Calculated properties

clean MgO(100), O atom (bonded to Mo, and to Mg of the surface; O-Mo 1.71 Å, O-surface Mg 2.18 Å) of intact adsorbed MoO2Cl2, θ = 0.71 nm⁻² by HSE06 ΔSCF on r2SCAN+rVV10 geometries (remark: not checked against measurements; a bond of the surface opens; less sure, as electrons probably drifted into a level that the hole pulls down) => core-level O 1s binding-energy shift (relative to O bonded to Mo in gaseous MoO2Cl2) -2.59 eV
rock-salt Al0.67Sc0.33N with 12.5% of the cations replaced by Zn and 4.17% of the N atoms removed for charge neutrality, fully relaxed, single Al26Sc16Zn6N46 SQS by r2SCAN+rVV10 (remark: not checked against measurements) => lattice constant a 4.252 Å
zincblende gallium phosphide, Mg_{Ga} by r2SCAN => Bader charge of the Mg atom (defect charge -1) 1.61 e
amorphous Si3N4 with 4.3 NH2 and 4.3 NH per nm², reaction N-H* + Hf(MeCp)2Me(OMe) → N-Hf(MeCp)2(OMe)* + CH4 (Hf(MeCp)2Me(OMe) = methoxo(methyl)bis(methylcyclopentadienyl)hafnium) at a full inhibitor layer of butanal (bound by butanal → C4H8O*; 0.9 per nm²), 1.16 nm² cell, gas at 10 Pa by transition-state theory on rev-vdW-DF2//r2SCAN+rVV10 (remark: not checked against measurements; its edge-sharing tetrahedra may be unusually reactive; one patch of a glass that a learned potential made; the slab has a lower form; with estimated vibrations) => Arrhenius activation energy of the reaction from the adsorbed state (250 °C) 1.00 eV, log10 of the rate constant of the reaction from the adsorbed state in s⁻¹ (250 °C) 1.3, log10 of the reverse rate constant in s⁻¹ (250 °C) -3.1, log10 of the reaction probability per collision (250 °C) -9.1
α-quartz SiO2 (P3221), C on Si's site next to interstitial H, charge 0, spin 1/2, about C1 symmetry, nucleus: Si with 4 O at 1.60 to 1.65 Å, 2.67 Å from the atom with the most spin by r2SCAN on HSE06 geometries (remark: this charge is never the stable one) => net spin on the atom (in its Voronoi cell) 0.004 electrons
neutral Ba atom interacting with a neutral Tl atom in vacuum, state: lowest found, energy reference: free atoms by scalar-relativistic PBE0 (remark: not checked against measurements) => interaction energy (0.4 Å apart) 9415.0 eV, interaction energy (0.45 Å apart) 6617.7 eV, interaction energy (0.5 Å apart) 4809.8 eV, interaction energy (0.6 Å apart) 2676.1 eV, interaction energy (0.7 Å apart) 1555.3 eV, interaction energy (0.8 Å apart) 952.2 eV
clean copper (111) surface, reaction [C2H3O2]* + AlMe3 → Me* + [C2H3O2]AlMe2* (AlMe3 = trimethylaluminium) at a full inhibitor layer of acetic acid (bound by AcOH → C2H3O2* + ½ H2; 6.7 per nm²), less one molecule per cell,, A = 1.48 nm² per cell by rev-vdW-DF2//r2SCAN+rVV10 (remark: not checked against measurements) => transition-state energy (relative to the separated reactants) -0.15 eV, activation barrier (from the adsorbed state) 0.67 eV, reaction energy (from the separated reactants to the adsorbed products) -1.84 eV
cubic indium aluminum arsenide (In3AlAs4) (P-43m), Na_{Al}, ordered phase of the alloy by DD-RSH-CAM (remark: a further charge may be stable) => highest stable charge 0.00 e, lowest stable charge -2 e